{"compound": "SiO2 on (001)-oriented Si", "system": "Si atom (bonded to 3 O at 1.60 to 1.61 Å and 1 Cl at 2.02 Å; bonded to the added Cl; 3.8 Å into the amorphous SiO2 from the interface) at an O dangling bond (backed by one Si) with Cl in place of the O (charge 0; 4.0 Å into the amorphous SiO2 from the interface) in a stack", "method": "HSE06 ΔSCF", "remark": "atoms' shifts narrowly missed their lab check; one small model of the interface; the frozen core made Si's shifts 12% too large in test molecules", "EB(Si 2p, with defect) − EB(Si 2p, same atom without defect) [eV]": 0.38}
{"compound": "diamond cubic Si", "space_group": "Fd-3m", "system": "B on Si's site next to interstitial C, charge +1, atom: Si with 1 C at 2.05 Å, 3 Si at 2.35 to 2.40 Å and 1 B at 2.65 Å, 2.0 Å from the defect", "method": "HSE06 ΔSCF on r2SCAN geometries", "remark": "such values missed their lab check; one k-point can split like atoms by about 0.3 eV; the frozen core may make Si's shifts 10 to 20% too large", "Si 2p core-level binding energy shift from the defect-free crystal [eV]": 1.15}